Calculated properties

According to scattering in proportion to the density of states in r²SCAN, MgS₂ [Pa3̄] (temperature: 300, doping: 20) has a S (n-type, 10²⁰ cm⁻³, 300 K, τ ∝ 1/DOS) of -211 μV K⁻¹ and a thermoelectric power for 10²⁰ holes/cm³ at 300 K in the DOS scattering model of 237 μV K⁻¹.

At the scattering in proportion to the density of states in PBEsol with spin-orbit coupling level, zincblende HgSe (temperature: 300, doping: 20) shows a S (n-type, 10²⁰ cm⁻³, 300 K, τ ∝ 1/DOS) of -12 μV K⁻¹ and a thermoelectric power for 10²⁰ holes/cm³ at 300 K in the DOS scattering model of 46 μV K⁻¹.

At the scattering in proportion to the density of states in r²SCAN level, BaCdTe₂ [I4/mcm] (temperature: 300, doping: 20) shows a S (n-type, 10²⁰ cm⁻³, 300 K, τ ∝ 1/DOS) of -94 μV K⁻¹ and a thermoelectric power for 10²⁰ holes/cm³ at 300 K in the DOS scattering model of 142 μV K⁻¹.

According to scattering in proportion to the density of states in r²SCAN, KNa₂Cu₃Sb₂ [R3̄m] (temperature: 300, doping: 20) has a S (n-type, 10²⁰ cm⁻³, 300 K, τ ∝ 1/DOS) of -33 μV K⁻¹ and a thermoelectric power for 10²⁰ holes/cm³ at 300 K in the DOS scattering model of 75 μV K⁻¹.

At the scattering in proportion to the density of states in r²SCAN with spin-orbit coupling level, TlGaAs2 [Pmc21] (temperature: 300, doping: 20) shows a S (n-type, 10²⁰ cm⁻³, 300 K, τ ∝ 1/DOS) of 12 μV K⁻¹ and a thermoelectric power for 10²⁰ holes/cm³ at 300 K in the DOS scattering model of 17 μV K⁻¹.